formula; space group; case; theory; total magnetic moment per atom [Bohr magnetons per atom]
Rb2P2MnS6(010) surface; #14; 12.2 Å slab; GAM; 0.5
B2 SmTl(110) surface; -; 11.0 Å slab; GGA-PBEsol; 3.0
TiVCoAl; #216; -; PBEsol+SOC; 0.7
ZrMn2B2; I4/mmm; -; HISS; 1.4